First-principles data

Compound	System	Theory	Remark	Result
adsorbed PCl3 on a bare α-Al2O3 (0001) surface	non-dissociative adsorption, θ = 0.73 nm⁻²	rev-vdW-DF2//r²SCAN+rVV10	not checked against measurements; at best metastable, as a reacted form is lower in r2SCAN+rVV10	adsorption energy (negative if bound) -0.68 eV
atomic H adsorbed on bare wurtzite ZnO(10-10)	θ = 0.75 nm⁻²	r²SCAN+rVV10	not checked against measurements; a self-trapped state could be lower; the gap nearly closes, so it's sensitive to the cell and method	adsorption energy (negative if bound) -2.49 eV; adsorption energy (against half a free H2 molecule) -0.15 eV
BF3 on a clean silicon (100) surface, p(2×2) reconstruction with asymmetric (buckled) dimers	non-dissociative adsorption, θ = 0.85 nm⁻²	rev-vdW-DF2//r²SCAN+rVV10	the same calculation in r2SCAN+rVV10 missed its lab check; at best metastable, as a reacted form is lower in r2SCAN+rVV10	adsorption energy (negative if bound) -0.31 eV
MoF6 adsorbed on Mo(321) with an H precoverage of 10.8 nm⁻²	in-plane cell area 1.11 nm²	rev-vdW-DF2	this method missed its lab check on clean surfaces; an adsorbed state may be short-lived; a ligand has nearly left the adsorbed molecule	adsorption energy (negative if bound) -2.52 eV
AlCpI2 adsorbed on Al/Rh-terminated RhAl(110)	-	rev-vdW-DF2	this method missed its lab check; some starts fell apart, so it may be short-lived	adsorption energy (negative if bound) -3.17 eV; formation energy (against Al(s), CH4(g), HI(g) and H2(g)) 0.71 eV
Co(CO)3(NO) adsorbed on the Si-terminated CoSi2(111) surface precovered with 16.1 Si atoms/nm²	in-plane cell area 1.12 nm²	r²SCAN+rVV10//rev-vdW-DF2	the same calculation in rev-vdW-DF2 missed its lab check on clean surfaces	adsorption energy (negative if bound) -1.09 eV
benzotriazole adsorbed on 4H-SiC(0001), with one OH on each top Si atom	non-dissociative adsorption, θ = 1.02 nm⁻²	r²SCAN+rVV10	not checked against measurements; an idealized termination	adsorption energy (negative if bound) -0.72 eV
adsorbed MoOCl4 on a fluorinated monoclinic HfO2 (-111) surface carrying 18.3 F atoms per nm²	non-dissociative adsorption, θ = 0.76 nm⁻²	RPBE-D3//r²SCAN+rVV10	not checked against measurements; the surface is metastable, as it has a lower form	adsorption energy (negative if bound) -0.61 eV
SF6 on a-Si3N4 with 4.3 NH2 and 4.3 NH per nm²	non-dissociative adsorption, θ = 0.86 nm⁻²	HSE06-D3//r²SCAN+rVV10	not checked against measurements; one small patch, and a learned potential made the glass; the surface is metastable, as it has a lower form	adsorption energy (negative if bound) -0.29 eV
adsorbed AlH2Br on W(110)	-	RPBE//rev-vdW-DF2	the same calculation in rev-vdW-DF2 missed its lab check; some starts fell apart, so it may be short-lived	adsorption energy (negative if bound) -2.91 eV; formation energy (against Al(s), HBr(g) and H2(g)) -3.12 eV
adsorbed CH2NH on Co(0001)	-	optB88-vdW//rev-vdW-DF2	the same calculation in rev-vdW-DF2 missed its lab check	adsorption energy (negative if bound) -1.41 eV; formation energy (against CH4(g), NH3(g) and H2(g)) 0.93 eV
cyclo[CH2CH2CH2CHCH]* on Al-terminated Al3Ta(110)	-	RPBE//rev-vdW-DF2	the same calculation in rev-vdW-DF2 missed its lab check	adsorption energy (negative if bound) 0.24 eV; formation energy (against CH4(g) and H2(g)) 5.61 eV
AsH3 adsorbed on bare Cu2O(111)	coverage 0.81 per nm², intact	HSE06-D3//r²SCAN+rVV10	not checked against measurements; distant slab atoms move, so it may depend on the cell's size; the surface is metastable, as it has a lower form	adsorption energy (negative if bound) -1.51 eV
C2H6 on clean MgO(100)	non-dissociative adsorption, θ = 0.71 nm⁻²	rev-vdW-DF2//r²SCAN+rVV10	-	adsorption energy (negative if bound) -0.19 eV
CH3CH2CH3(ads) on the mixed Ni–Si termination of NiSi(010) (unit cell edges b < a < c)	-	r²SCAN+rVV10//rev-vdW-DF2	the same calculation in rev-vdW-DF2 missed its lab check	adsorption energy (negative if bound) -0.36 eV; formation energy (against CH4(g) and H2(g)) 1.15 eV
atomic O adsorbed on α-cristobalite SiO2(101) with 4.9 F per nm²	θ = 0.61 nm⁻²	rev-vdW-DF2//r²SCAN+rVV10	not checked against measurements; a bond of the surface opens	adsorption energy (negative if bound) -1.44 eV; adsorption energy (against half a free O2 molecule) 1.64 eV
Hf(NMe2)4 adsorbed on Si0.5Ge0.5(100)-(2×1), with one H on each dimer atom	non-dissociative adsorption, θ = 0.82 nm⁻²	RPBE-D3//r²SCAN+rVV10	not checked against measurements; one random arrangement of the alloy	adsorption energy (negative if bound) -0.64 eV
adsorbed HCl on Al-terminated RuAl(100)	-	r²SCAN+rVV10//rev-vdW-DF2	the same calculation in rev-vdW-DF2 missed its lab check	adsorption energy (negative if bound) -0.30 eV
SiCl4 adsorbed on Si-terminated PtSi(011) (axes b < a < c) precovered with 15.8 Si per nm²	in-plane cell area 1.58 nm²	RPBE//rev-vdW-DF2	the same calculation in rev-vdW-DF2 missed its lab check on clean surfaces; the search may have missed a lower arrangement of the layer	adsorption energy (negative if bound) 0.25 eV; change in adsorption energy from the clean surface (positive if weaker) 0.01 eV
adsorbed CH3CH2CH2CH3 on Rh(211)	-	RPBE//rev-vdW-DF2	the same calculation in rev-vdW-DF2 missed its lab check	adsorption energy (negative if bound) 0.30 eV; formation energy (against CH4(g) and H2(g)) 2.68 eV
adsorbed MoO2I on Si-terminated Mo5Si3(110)	-	rev-vdW-DF2	this method missed its lab check	adsorption energy (negative if bound) -4.57 eV; formation energy (against Mo(s), HI(g), H2O(g) and H2(g)) -2.82 eV
atomic N adsorbed on GaN(0001), with NH2 on three in four of the top Ga atoms and NH3 on the rest	coverage 0.95 per nm²	ωB97M-V//r²SCAN+rVV10	not checked against measurements; the slab has an unscreened polarization field; at best metastable, as a reacted form is lower in r2SCAN+rVV10	adsorption energy (negative if bound) -0.08 eV; adsorption energy (against half a free N2 molecule) 4.93 eV
CH3CH2CH2CH3 adsorbed on Si-terminated hexagonal MoSi2(10-11)	-	rev-vdW-DF2	this method missed its lab check	adsorption energy (negative if bound) -0.40 eV; formation energy (against CH4(g) and H2(g)) 1.55 eV
PH3 adsorbed on TiN(111) terminated by a NH monolayer that continues the N sublattice	non-dissociative adsorption, θ = 1.08 nm⁻²	vdW-DF2	not checked against measurements; an idealized termination	adsorption energy (negative if bound) -0.21 eV